DFT (PBEsol) run on GaAlB3N5 [R3m] finished: speed of sound (shear waves, polycrystal) = 6.241 km s⁻¹, elastic-constant Debye temperature T_D = 1039 K
DFT (PBEsol) run on Ba2SiS4 [Ama2] finished: speed of sound (shear waves, polycrystal) = 2.017 km s⁻¹, elastic-constant Debye temperature T_D = 222.7 K
PET-OMat-S (machine-learned potential) run on Sc6AlGaSi4 [C2/m] finished: speed of sound (shear waves, polycrystal) = 4.057 km s⁻¹, elastic-constant Debye temperature T_D = 502.8 K
PET-MAD-S 1.6 (machine-learned potential) run on AgZn2AlSeS3 [Cm] finished: speed of sound (shear waves, polycrystal) = 2.377 km s⁻¹, elastic-constant Debye temperature T_D = 287.1 K